Simulation summary

compound; symmetry; case; functional; result
rhombohedral CoBO3; R-3c; temperature: 300; Boltzmann equation in r²SCAN; "mean lattice thermal conductivity at 300 K by the Boltzmann equation in r2SCAN 68.57 W/(m K); lattice thermal conductivity in its worst direction at 300 K by the Boltzmann equation in r2SCAN 64.60 W/(m K); ratio of the best direction's lattice thermal conductivity to the worst's at 300 K by the Boltzmann equation in r2SCAN 1.09; mean width of the phonons, as a share of their frequency, at 300 K by the Boltzmann equation in r2SCAN 0.50 %; share of the lattice thermal conductivity that is tunnelling between modes at 300 K by the Boltzmann equation in r2SCAN 0.00 %"
monoclinic AlBS3; Cc; -; GW (G₀W₀@r²SCAN); calculated band gap 3.64 eV